{"formula": "clean Si(100)-p(2×2) surface with asymmetric dimers", "case": "Hf atom (bonded to 3 N and 5 C, and to Si of the surface) of intact adsorbed HfCp(NMe2)3, areal coverage of 0.85 per square nanometer", "xc": "HSE06 ΔSCF on r2SCAN+rVV10 geometries", "remark": "not checked against measurements; partly dissociated, with a bond stretched by over 18%; less sure, as electrons probably drifted into a level that the hole pulls down; less sure for a transition metal in a compound", "binding-energy shift of the Hf 4f7/2 photoemission line relative to the Hf site bonded to 3 N and 5 C in the gas-phase HfCp(NMe2)3 precursor [eV]": 1.17}
{"formula": "bixbyite In2O3", "sg": "Ia-3, No. 206", "case": "O_{i}-Si_{In} pair, charge 0, spin 1/2, on the In site with 6 O at a mean 2.19 Å, about C1 symmetry, nucleus: In with 6 O at 2.09 to 2.29 Å, 2.25 Å from the atom with the most spin", "xc": "HSE06", "remark": "this charge is never the stable one; the isotropic part lacks core polarization", "A(¹¹⁵In) principal value (smallest in magnitude) [MHz]": -70.0, "intermediate-magnitude principal value of the ¹¹⁵In hyperfine tensor [MHz]": -71.2, "¹¹⁵In HFC tensor principal value of greatest magnitude [MHz]": -77.8}
{"formula": "a-InZnO (In:Zn = 1:1)", "case": "Zn atom (bonded to 4 O; 3.17 Å from the defect) at interstitial H (charge +1; as a hydroxyl; nearest metals Zn at 2.5 Å, Zn at 2.5 Å, In at 2.8 Å, In at 2.9 Å and In at 3.1 Å)", "xc": "r2SCAN", "remark": "not checked against measurements; a learned potential made the glass; without the cell's charged background, about 0.2 eV higher per unit of positive charge; with the core hole its sign may differ", "Zn 1s binding energy shift in the initial-state approximation, relative to the Zn mean in the pristine film [eV]": 0.29, "defect-induced initial-state shift in the Zn 1s binding energy of the same atom [eV]": 0.09}
{"formula": "K substituting for Pb at the 180° domain wall on (100) in tetragonal PbTiO3", "case": "epitaxially strained to SrTiO3 (a and b fixed), charge state q = -1, defect at fractional coordinates (0, 0, 0) of the non-polar parent cell, one defect per 65 Å² of wall, planar wall motion", "xc": "r2SCAN+rVV10", "remark": "not checked against measurements; uncorrected for its images' field, which can attract the wall", "activation energy for the domain wall to step through the defect (easier direction) [eV]": 0.241, "migration barrier for the domain-wall step through the defect, harder direction [eV]": 0.387, "overall barrier to wall passage through the defect, lower-barrier direction [eV]": 0.493, "overall activation energy for the domain wall to cross the defect, harder direction [eV]": 0.493}
{"formula": "zinc-blende GaP", "sg": "F-43m", "case": "W on Ga's site, net spin 2 μB at charge +1 and 1 μB at charge 0", "xc": "r2SCAN", "remark": "such values missed their lab check", "PL band width W(0 K) for electron capture by the +1 state [eV]": 0.12, "emission FWHM at 0 K for hole capture in charge state 0 [eV]": 0.12}
{"formula": "the gas-phase abstraction GaF3 + SiH3 → GaF2 + SiH3F", "xc": "r2SCAN-D4//ωB97X-D3(BJ)", "remark": "the same calculation in ωB97M-V missed its lab check on activation energies", "enthalpy barrier at 298 K with respect to the free reactants on the doublet potential energy surface [kJ/mol]": -51.3}
{"formula": "O-deficient, Be-doped monoclinic ZrO2 (P21/c), 3.12% of cation sites holding Be and 1.56% of O sites empty for charge neutrality", "case": "epitaxial constraint: polar phase (001), biaxial strain 0%, orientation of lowest energy for this phase, 1 SQS, Zr31BeO63", "xc": "r2SCAN", "remark": "not checked against measurements", "min(apc, bpc, cpc) [angstrom]": 5.089, "bpc (apc ≤ bpc ≤ cpc) [angstrom]": 5.286, "maximum pseudocubic lattice parameter [angstrom]": 5.308}
{"formula": "anatase TiO2 with 1 Nd for Ti and 1 F for O in 8 formula units", "case": "lowest arrangement found, stress-free, space group Cm, the ideal anatase cell's axes a ≤ b, single domain at 0 K and fixed strain", "xc": "PBEsol", "remark": "the same calculation in r2SCAN+rVV10 missed its lab check; the cell is polar, so this may be a frozen ferroelectric's response", "large-signal permittivity along b over ±1 MV/cm": 115, "change in polarization along b on applying 1 MV/cm [μC/cm²]": 10.09, "energy storage density at 1 MV/cm along b [J/cm³]": 3.69}
{"formula": "a-HfO2 surface covered with fluorine at 6.7 atoms/nm²", "case": "reaction aniline → NHPh* + H* (by N-H scission), 1.19 nm² surface unit cell", "xc": "ωB97M-V//r2SCAN+rVV10", "remark": "r2SCAN+rVV10 missed its lab check on barriers; one patch of a glass that a learned potential made; the slab has a lower form", "TS energy relative to separated reactants [eV]": -0.20}
{"formula": "gaseous Si(tBu)Cl3", "case": "name: (tert-butyl)trichlorosilane", "xc": "B2GP-PLYP-D3(BJ)//ωB97X-D3(BJ)", "remark": "not checked against measurements", "vertical ionization energy [eV]": 10.39, "IP_ad [eV]": 9.45, "VDE of the anion [eV]": 2.23}
{"formula": "TaSi2", "sg": "P6222", "case": "Mn migration by the vacancy mechanism, on Ta's site, paired with a vacancy of Ta", "xc": "RPBE on r2SCAN geometries", "remark": "not checked against measurements; an upper bound; a lower path may be missing; activation energies built on it missed their lab check", "activation energy for migration in the [001] direction [eV]": 5.44, "Em (3D), upper bound [eV]": 5.58, "maximum saddle-point energy of the dopant-moving jumps, with the lowest dopant–vacancy pair as zero [eV]": 2.90}
{"formula": "amorphous Al2O3 with 7.2×10¹⁴ OH/cm²", "case": "reaction O-H* + MoOCl4 → O-MoOCl3* + HCl at a full inhibitor layer of acetylacetone (enol) (bound by Hacac + OH* → C5H7O2* + H2O; 3.6 per nm²), less one molecule per cell,, surface cell area 1.11 nm², p = 10 Pa", "xc": "transition-state theory on r2SCAN+rVV10", "remark": "not checked against measurements; from a constrained structure, not a true saddle; one patch of a glass that a learned potential made; the slab has a lower form; with estimated vibrations", "Ea(from adsorbed state, 400 °C) in the Arrhenius rate law [eV]": 0.05, "log₁₀ of the Arrhenius prefactor for the surface reaction starting from the adsorbed state, in s⁻¹, at 400 °C": 12.3, "log10 of the rate constant from the adsorbed state in s⁻¹ at 400 °C": 11.9, "base-10 logarithm of the reverse rate coefficient in s⁻¹ at 400 °C": 9.1, "log10 γ (γ = reaction probability per collision) at 400 °C": -0.4}
{"formula": "Ru", "sg": "P63/mmc, No. 194", "case": "impurity-diffusion jump of one chromium atom into a neighboring ruthenium vacancy, hop length 2.7 Å, hop vector (1, 1, 0) in units of the lattice vectors a, b, c", "xc": "PBEsol + a wind-force scattering model", "remark": "the same calculation in r2SCAN missed its lab check; the functionals differ widely; its sign is often wrong in transition metals", "wind effective valence times resistivity, K, with the current parallel to the atomic jump (negative sign for a wind force along the electron flow) [uOhm cm]": 142}
{"formula": "gaseous Al(iPr)", "case": "name: isopropylaluminium", "xc": "ωB97M-V//ωB97X-D3(BJ)", "vertical ionization energy [eV]": 7.34, "IP_ad [eV]": 7.14}
{"formula": "gaseous PCl2(NH2)", "xc": "PBE0-D3(BJ)", "closest P-Cl separation between the central atom and its ligands [angstrom]": 2.057, "d_max(P-Cl), center to ligand [angstrom]": 2.091, "distance from the central P to the ligand N atom [angstrom]": 1.663, "partial charge on the central P from IAO population analysis [e]": 0.83, "central-atom P charge from Bader charge analysis [e]": 1.83}
{"formula": "the gas-phase ligand exchange Ga(CH3)3 + SiH2I2 → Ga(CH3)2I + SiH2ICH3", "xc": "ωB97X-D3(BJ)", "entropy of activation at 298 K and 1 bar (singlet pathway, from separated reactants) [J/(mol K)]": -182.7, "ZPE correction to the singlet barrier height measured from the isolated reactants [kJ/mol]": 7.3}